First-principles data

[transition-state theory on HSE06-D3(BJ)//r2SCAN+rVV10] amorphous Si3N4 with 4.3 NH2 and 4.3 NH per nm², tetrakis(dimethylamido)hafnium adsorbed on a full inhibitor layer of methanesulfonic acid (bound by MeSO3H + NH2* → CH3SO3* + NH3; 3.4 per nm²), 1.16 nm² cell, gas at 10 Pa (remark: not checked against measurements; one patch of a glass that a learned potential made; the slab has a lower form; with estimated vibrations): log10 of the equilibrium fractional coverage by the intact molecule at 250 °C, ignoring reactions = -11.9
[transition-state theory on HSE06-D3(BJ)//r2SCAN+rVV10] a-SiO₂ in the dried state (surface concentration of free OH: 1.4/nm²) with Si sites that are strained and exposed, HfCl4 adsorbed on a full inhibitor layer of butanethiol (bound by BuSH → C4H9S* + H*; 0.7 per nm²), cell footprint 1.45 nm², gas pressure set to 10 Pa (remark: not checked against measurements; one patch of a glass that a learned potential made; the slab has a lower form; with estimated vibrations): log10 of the equilibrium fractional coverage by the intact molecule at 250 °C, ignoring reactions = -2.7
[transition-state theory on ωB97M-V//r2SCAN+rVV10] amorphous Al2O3 with 7.2 OH per nm², bis(tert-butylimido)bis(dimethylamido)molybdenum adsorbed on a full inhibitor layer of acetylacetone (enol) (bound by Hacac + OH* → C5H7O2* + H2O; 3.6 per nm²), 1.11 nm² cell, gas at 10 Pa (remark: not checked against measurements; crowded by its periodic images; one patch of a glass that a learned potential made; the slab has a lower form; with estimated vibrations): log10 of the equilibrium fractional coverage by the intact molecule at 250 °C, ignoring reactions = -7.9
[transition-state theory on HSE06-D3(BJ)//r2SCAN+rVV10] amorphous HfO₂ with 6.7 OH per 100 Å² of surface, tetrakis(ethylmethylamido)hafnium adsorbed on a full inhibitor layer of butylphosphonic acid (bound by BuPO3H2 + OH* → PC4H10O3* + H2O; 3.3 per nm²), cell footprint 1.19 nm², gas pressure set to 10 Pa (remark: not checked against measurements; one patch of a glass that a learned potential made; with estimated vibrations): log10 of the equilibrium fractional coverage by the intact molecule at 250 °C, ignoring reactions = -9.6
[transition-state theory on rev-vdW-DF2//r2SCAN+rVV10] clean (0001) facet of Ru, Hf(NO3)4 adsorbed on a full inhibitor layer of (dimethylamino)trimethylsilane (bound by SiMe3(NMe2) → SiC5H14N* + ½ H2; 1.9 per nm²), less one molecule per cell,, cell footprint 1.57 nm², gas pressure set to 10 Pa (remark: not checked against measurements; with estimated vibrations): log10 of the equilibrium fractional coverage by the intact molecule at 250 °C, ignoring reactions = 0.0
[transition-state theory on optB88-vdW//r2SCAN+rVV10] clean TiN(100), (2,4-dimethylpentadienyl)(ethylcyclopentadienyl)ruthenium adsorbed on a full inhibitor layer of butylphosphonic acid (bound by BuPO3H2 → PC4H10O3* + ½ H2; 5.6 per nm²), cell footprint 1.78 nm², gas pressure set to 10 Pa (remark: not checked against measurements; its electronic state is in doubt; with estimated vibrations): log10 of the equilibrium fractional coverage by the intact molecule at 250 °C, ignoring reactions = -10.0
[transition-state theory on optB88-vdW//r2SCAN+rVV10] clean (110) facet of W, bis(ethylcyclopentadienyl)ruthenium adsorbed on a full inhibitor layer of butylphosphonic acid (bound by BuPO3H2 → PC4H10O3* + ½ H2; 5.4 per nm²), cell footprint 1.48 nm², gas pressure set to 10 Pa (remark: not checked against measurements; with estimated vibrations): log10 of the equilibrium fractional coverage by the intact molecule at 250 °C, ignoring reactions = -8.0
[transition-state theory on optB88-vdW//r2SCAN+rVV10] clean (111) facet of Cu, dichlorobis(cyclopentadienyl)hafnium adsorbed on a full inhibitor layer of acetylacetone (enol) (bound by Hacac → C5H7O2* + ½ H2; 2.7 per nm²), cell footprint 1.48 nm², gas pressure set to 10 Pa (remark: not checked against measurements; the inhibitors move aside, over an unknown barrier; with estimated vibrations): log10 of the equilibrium fractional coverage by the intact molecule at 250 °C, ignoring reactions = -4.7
[transition-state theory on optB88-vdW//r2SCAN+rVV10] amorphous TiO₂ with 4.1 OH per 100 Å² of surface, tetraisopropoxohafnium adsorbed, cell footprint 1.46 nm², gas pressure set to 10 Pa (remark: not checked against measurements; one patch of a glass that a learned potential made): log10 of the equilibrium fractional coverage by the intact molecule at 250 °C, ignoring reactions = 0.0
[transition-state theory on r2SCAN+rVV10] amorphous Ta₂O₅ with 4.7 OH per 100 Å² of surface, MoCl5 adsorbed on a full inhibitor layer of acetylacetone (enol) (bound by Hacac + OH* → C5H7O2* + H2O; 3.1 per nm²), less one molecule per cell,, cell footprint 1.27 nm², gas pressure set to 10 Pa (remark: not checked against measurements; one patch of a glass that a learned potential made; the slab has a lower form; with estimated vibrations): log10 of the equilibrium fractional coverage by the intact molecule at 400 °C, ignoring reactions = -2.7
[transition-state theory on r2SCAN+rVV10] OH-terminated a-MoO₃ (4.1 OH/nm²) as a model for molybdenum native oxide, MoCl5 adsorbed on a full inhibitor layer of butanethiol (bound by BuSH + OH* → C4H9S* + H2O; 4.1 per nm²), less one molecule per cell,, cell footprint 1.46 nm², gas pressure set to 10 Pa (remark: not checked against measurements; one patch of a glass that a learned potential made; with estimated vibrations): log10 of the equilibrium fractional coverage by the intact molecule at 400 °C, ignoring reactions = -7.8
[transition-state theory on optB88-vdW//r2SCAN+rVV10] bare Co(0001), bis(ethylcyclopentadienyl)ruthenium adsorbed on a full inhibitor layer of (dimethylamino)trimethylsilane (bound by SiMe3(NMe2) → SiC5H14N* + ½ H2; 2.0 per nm²), less one molecule per cell,, 1.47 nm² cell, gas at 10 Pa (remark: not checked against measurements; with estimated vibrations): log10 of the equilibrium fractional coverage by the intact molecule at 250 °C, ignoring reactions = -0.8
[transition-state theory on HSE06-D3(BJ)//r2SCAN+rVV10] Si(100)-(2×1), with one OH and one H on each dimer, and every OH on the same side of the row, bis(ethylcyclopentadienyl)ruthenium adsorbed on a full inhibitor layer of (dimethylamino)trimethylsilane (bound by SiMe3(NMe2) + H* → SiC3H9* + C2H7N; 3.4 per nm²), less one molecule per cell,, 1.18 nm² cell, gas at 10 Pa (remark: not checked against measurements; with estimated vibrations): log10 of the equilibrium fractional coverage by the intact molecule at 250 °C, ignoring reactions = -5.5
[transition-state theory on rev-vdW-DF2//r2SCAN+rVV10] bare Mo(110), bis(ethylcyclopentadienyl)ruthenium adsorbed on a full inhibitor layer of butanal (bound by butanal → C4H7O* + ½ H2; 5.9 per nm²), 1.54 nm² cell, gas at 10 Pa (remark: not checked against measurements; with estimated vibrations): log10 of the equilibrium fractional coverage by the intact molecule at 250 °C, ignoring reactions = -10.0
[transition-state theory on optB88-vdW//r2SCAN+rVV10] a-WO₃ with 4.1 OH/nm² (W native oxide model), trichloro(cyclopentadienyl)hafnium adsorbed, cell footprint 1.46 nm², gas pressure set to 10 Pa (remark: not checked against measurements; one patch of a glass that a learned potential made): log10 of the equilibrium fractional coverage by the intact molecule at 250 °C, ignoring reactions = -2.7